Simulation summary

## zincite (ZnO), point defect B_{O}, charge +3, B relaxed off the site, like an interstitial beside a vacancy, no free-carrier scattering, 1e20 defects/cm³, averaged over directions
PBEsol (partly with r2SCAN force constants) + T-matrix and Boltzmann transport results
remark: the same calculation in r2SCAN missed its lab check on dopants that give free carriers; from a small supercell, whose images affect the defect strongly; the force constants are rough
lattice thermal conductivity at 300 K (with only the defect's mass change): 46.3 W/(m K)

## zinc blende ZnSe (space group F-43m), point defect N_{Se}, charge -1, no free-carrier scattering, 1e20 defects/cm³
r2SCAN + T-matrix and Boltzmann transport results
remark: this method missed its lab check on dopants that give free carriers
lattice thermal conductivity at 300 K (with only the defect's mass change): 16.6 W/(m K)

## diamond cubic Si, point defect N_{i}, charge -1, no free-carrier scattering
r2SCAN + T-matrix and Boltzmann transport results
remark: this method missed its lab check on dopants that give free carriers; rough, as an atom is too loosely held to be harmonic; its structure depends on the supercell's size
lattice thermal conductivity at 300 K (1e17 defects/cm³): 164 W/(m K)
lattice thermal conductivity at 300 K (1e18 defects/cm³): 161 W/(m K)
lattice thermal conductivity at 300 K (1e19 defects/cm³): 148 W/(m K)
lattice thermal conductivity at 300 K (1e20 defects/cm³): 99.9 W/(m K)
lattice thermal conductivity at 300 K (1e21 defects/cm³): 43.8 W/(m K)

## BN (space group F-43m), point defect Co_{B}, neutral, 2 unpaired electrons, 1e20 defects/cm³
PBEsol (partly with r2SCAN force constants) + T-matrix and Boltzmann transport results
remark: the same calculation in r2SCAN missed its lab check; leaves out scattering by the defect's spin or reorientation; rough, as its electronic state depends on the k-points; the force constants are rough; sensitive to a small gap between the defect's levels
lattice thermal conductivity at 300 K (with only the defect's mass change): 384 W/(m K)
lattice thermal conductivity at 300 K (with only the defect's force-constant change): 399 W/(m K)

## wurtzite AlN (space group P6_3mc), point defect Co_{Al}, charge +1, 5 unpaired electrons, no free-carrier scattering, 1e20 defects/cm³, averaged over directions
HSE06 (partly with r2SCAN force constants) + T-matrix and Boltzmann transport results
remark: the same calculation in r2SCAN missed its lab check on dopants that give free carriers; the defect's scattering is probably a little low; leaves out scattering by the defect's spin or reorientation
lattice thermal conductivity at 300 K (with only the defect's force-constant change): 285 W/(m K)

## zinc blende InP (space group F-43m), point defect K_{In}, charge -2, K relaxed off the site, no free-carrier scattering, 1e20 defects/cm³
HSE06 (partly with r2SCAN force constants) + T-matrix and Boltzmann transport results
remark: the same calculation in r2SCAN missed its lab check on dopants that give free carriers; the defect's scattering is probably a little low
lattice thermal conductivity at 300 K (with only the defect's force-constant change): 17.7 W/(m K)

## rutile SnO2 (space group P4_2/mnm), point defect C_{O}, charge -1, 1 unpaired electron, no free-carrier scattering, 1e20 defects/cm³, averaged over directions
r2SCAN + T-matrix and Boltzmann transport results
remark: this method missed its lab check on dopants that give free carriers; the defect's scattering is probably a little low; leaves out scattering by the defect's spin or reorientation
lattice thermal conductivity at 300 K (with only the defect's force-constant change): 42.6 W/(m K)

## diamond-cubic Ge (space group Fd-3m), interstitial P, charge -1, no free-carrier scattering
HSE06 (partly with r2SCAN force constants) + T-matrix and Boltzmann transport results
remark: the same calculation in r2SCAN missed its lab check on dopants that give free carriers; rough, as its electronic state depends on the k-points; rough, as an atom is too loosely held to be harmonic
lattice thermal conductivity at 300 K (1e17 defects/cm³): 66.4 W/(m K)
lattice thermal conductivity at 300 K (1e18 defects/cm³): 65.4 W/(m K)
lattice thermal conductivity at 300 K (1e19 defects/cm³): 58.7 W/(m K)
lattice thermal conductivity at 300 K (1e20 defects/cm³): 38.8 W/(m K)
lattice thermal conductivity at 300 K (1e21 defects/cm³): 16.6 W/(m K)

## wurtzite GaN, point defect Si_{N}, neutral, 1 unpaired electron, 1e20 defects/cm³, averaged over directions
PBEsol (partly with r2SCAN force constants) + T-matrix and Boltzmann transport results
remark: the same calculation in r2SCAN missed its lab check; leaves out scattering by the defect's spin or reorientation; the change in the bonds probably reaches beyond the atoms calculated; from a small supercell, whose images affect the defect strongly
lattice thermal conductivity at 300 K (with only the defect's mass change): 219 W/(m K)
lattice thermal conductivity at 300 K (with only the defect's force-constant change): 76.4 W/(m K)

## beta-Ga2O3 (space group C2/m), Ir on Ga's site, octahedral Ga site, neutral, 1e20 defects/cm³, averaged over directions
HSE06 (partly with r2SCAN force constants) + T-matrix and Boltzmann transport results
remark: the same calculation in r2SCAN missed its lab check
lattice thermal conductivity at 300 K (free paths limited by boundaries to 20 nm): 5.34 W/(m K)
lattice thermal conductivity at 300 K (free paths limited by boundaries to 100 nm): 8.37 W/(m K)
lattice thermal conductivity at 300 K (free paths limited by boundaries to 1000 nm): 12.3 W/(m K)

## zinc blende Ge0.5Si0.5, point defect Rh_{Si}, ordered model, neutral, 1 unpaired electron, 1e20 defects/cm³
HSE06 (partly with r2SCAN force constants) + T-matrix and Boltzmann transport results
remark: the same calculation in r2SCAN missed its lab check; leaves out scattering by the defect's spin or reorientation; rough, as its electronic state depends on the k-points; the real, disordered material conducts heat much less well
lattice thermal conductivity at 300 K (free paths limited by boundaries to 20 nm): 7.37 W/(m K)
lattice thermal conductivity at 300 K (free paths limited by boundaries to 100 nm): 13.6 W/(m K)
lattice thermal conductivity at 300 K (free paths limited by boundaries to 1000 nm): 18.8 W/(m K)

## rutile GeO2 (space group P4_2/mnm), point defect W_{Ge}, charge +1, 1 unpaired electron, no free-carrier scattering, 1e20 defects/cm³, averaged over directions
HSE06 (partly with r2SCAN force constants) + T-matrix and Boltzmann transport results
remark: the same calculation in r2SCAN missed its lab check on dopants that give free carriers; the defect's scattering is probably a little low; leaves out scattering by the defect's spin or reorientation
lattice thermal conductivity at 300 K (free paths limited by boundaries to 20 nm): 13.4 W/(m K)
lattice thermal conductivity at 300 K (free paths limited by boundaries to 100 nm): 22.0 W/(m K)
lattice thermal conductivity at 300 K (free paths limited by boundaries to 1000 nm): 32.0 W/(m K)

## c-In2O3, point defect Fe_{In}, S6-symmetric In site, charge +1, 4 unpaired electrons, no free-carrier scattering, 1e20 defects/cm³
PBEsol (partly with r2SCAN force constants) + T-matrix and Boltzmann transport results
remark: the same calculation in r2SCAN missed its lab check on dopants that give free carriers; the defect's scattering is probably a little low; leaves out scattering by the defect's spin or reorientation; the change in the bonds probably reaches beyond the atoms calculated
lattice thermal conductivity at 300 K (with only the defect's force-constant change): 11.2 W/(m K)

## 3C-SiC, point defect Au_{C}, charge +1, no free-carrier scattering, 1e20 defects/cm³
r2SCAN + T-matrix and Boltzmann transport results
remark: this method missed its lab check on dopants that give free carriers; the defect's scattering is probably a little low; rough, as its electronic state depends on the k-points
lattice thermal conductivity at 300 K (with only the defect's force-constant change): 252 W/(m K)

## cubic BP, point defect La_{B}, charge +1, 1 unpaired electron, La relaxed off the site, no free-carrier scattering
PBEsol (partly with r2SCAN force constants) + T-matrix and Boltzmann transport results
remark: the same calculation in r2SCAN missed its lab check on dopants that give free carriers; leaves out scattering by the defect's spin or reorientation; rough, as its electronic state depends on the k-points; sensitive to a small gap between the defect's levels
lattice thermal conductivity at 300 K (1e17 defects/cm³): 488 W/(m K)
lattice thermal conductivity at 300 K (1e18 defects/cm³): 441 W/(m K)
lattice thermal conductivity at 300 K (1e19 defects/cm³): 279 W/(m K)
lattice thermal conductivity at 300 K (1e20 defects/cm³): 90.4 W/(m K)

## monoclinic HfO2 (space group P2_1/c), point defect Mg_{Hf}, charge +1, 1 unpaired electron, no free-carrier scattering, 1e20 defects/cm³, axes a < b < c
HSE06 (partly with r2SCAN force constants) + T-matrix and Boltzmann transport results
remark: the same calculation in r2SCAN missed its lab check on dopants that give free carriers; the defect's scattering is probably a little low; leaves out scattering by the defect's spin or reorientation; the host's anharmonic force constants fit less well than usual
lattice thermal conductivity at 300 K (along a): 9.52 W/(m K)
lattice thermal conductivity at 300 K (along b): 9.71 W/(m K)
lattice thermal conductivity at 300 K (perpendicular to a and b): 8.27 W/(m K)

## sphalerite ZnTe, point defect C_{Te}, charge -2, no free-carrier scattering, 1e20 defects/cm³
HSE06 (partly with r2SCAN force constants) + T-matrix and Boltzmann transport results
remark: the same calculation in r2SCAN missed its lab check on dopants that give free carriers; the defect's scattering is probably a little low
lattice thermal conductivity at 300 K (free paths limited by boundaries to 20 nm): 2.19 W/(m K)
lattice thermal conductivity at 300 K (free paths limited by boundaries to 100 nm): 4.29 W/(m K)
lattice thermal conductivity at 300 K (free paths limited by boundaries to 1000 nm): 8.35 W/(m K)

## zinc blende GaSb, point defect Sn_{Sb}, charge -1, no free-carrier scattering, 1e20 defects/cm³
PBEsol (partly with r2SCAN force constants) + T-matrix and Boltzmann transport results
remark: the same calculation in r2SCAN missed its lab check on dopants that give free carriers; the defect's scattering is probably a little low; the host's gap nearly or wholly closes in this functional
lattice thermal conductivity at 300 K (free paths limited by boundaries to 20 nm): 3.82 W/(m K)
lattice thermal conductivity at 300 K (free paths limited by boundaries to 100 nm): 8.30 W/(m K)
lattice thermal conductivity at 300 K (free paths limited by boundaries to 1000 nm): 16.8 W/(m K)

## ZB GaAs, point defect Co_{i}, charge +1, 2 unpaired electrons, no free-carrier scattering, 1e20 defects/cm³
HSE06 (partly with r2SCAN force constants) + T-matrix and Boltzmann transport results
remark: the same calculation in r2SCAN missed its lab check on dopants that give free carriers; the defect's scattering is probably a little low; leaves out scattering by the defect's spin or reorientation
lattice thermal conductivity at 300 K (free paths limited by boundaries to 20 nm): 6.45 W/(m K)
lattice thermal conductivity at 300 K (free paths limited by boundaries to 100 nm): 13.8 W/(m K)
lattice thermal conductivity at 300 K (free paths limited by boundaries to 1000 nm): 25.4 W/(m K)

## wurtzite InN (space group P63mc), interstitial O, charge +1, 1 unpaired electron, no free-carrier scattering, averaged over directions
r2SCAN + T-matrix and Boltzmann transport results
remark: this method missed its lab check on dopants that give free carriers; the defect's scattering is probably a little low; leaves out scattering by the defect's spin or reorientation; rough, as an atom is too loosely held to be harmonic
lattice thermal conductivity at 300 K (1e17 defects/cm³): 118 W/(m K)
lattice thermal conductivity at 300 K (1e18 defects/cm³): 116 W/(m K)
lattice thermal conductivity at 300 K (1e19 defects/cm³): 100 W/(m K)
lattice thermal conductivity at 300 K (1e20 defects/cm³): 55.3 W/(m K)
lattice thermal conductivity at 300 K (1e21 defects/cm³): 20.0 W/(m K)

## bromellite (BeO), point defect La_{Be}, charge +1, no free-carrier scattering, 1e20 defects/cm³
r2SCAN + T-matrix and Boltzmann transport results
remark: this method missed its lab check on dopants that give free carriers; the defect's scattering is probably a little low
lattice thermal conductivity at 300 K (perpendicular to c): 108 W/(m K)
lattice thermal conductivity at 300 K (along c): 117 W/(m K)

## α-Al2O3 (space group R-3c), interstitial F, charge +1, no free-carrier scattering, 1e20 defects/cm³, averaged over directions
PBEsol (partly with r2SCAN force constants) + T-matrix and Boltzmann transport results
remark: the same calculation in r2SCAN missed its lab check on dopants that give free carriers; the defect's scattering is probably a little low; may not be converged in the phonon mesh
lattice thermal conductivity at 300 K (with only the defect's force-constant change, as if it had no mass): 28.5 W/(m K)

## cubic GaP, point defect Cr_{Ga}, charge -1, 4 unpaired electrons, no free-carrier scattering, 1e20 defects/cm³
PBEsol (partly with r2SCAN force constants) + T-matrix and Boltzmann transport results
remark: the same calculation in r2SCAN missed its lab check on dopants that give free carriers; leaves out scattering by the defect's spin or reorientation; rough, as its electronic state depends on the k-points; sensitive to a small gap between the defect's levels
lattice thermal conductivity at 300 K (with only the defect's mass change): 88.1 W/(m K)

## cubic AlP, point defect Sn_{P}, charge +1, 2 unpaired electrons, no free-carrier scattering, 1e20 defects/cm³
r2SCAN + T-matrix and Boltzmann transport results
remark: this method missed its lab check on dopants that give free carriers; the defect's scattering is probably a little low; leaves out scattering by the defect's spin or reorientation; rough, as its electronic state depends on the k-points
lattice thermal conductivity at 300 K (free paths limited by boundaries to 20 nm): 9.28 W/(m K)
lattice thermal conductivity at 300 K (free paths limited by boundaries to 100 nm): 15.6 W/(m K)
lattice thermal conductivity at 300 K (free paths limited by boundaries to 1000 nm): 20.7 W/(m K)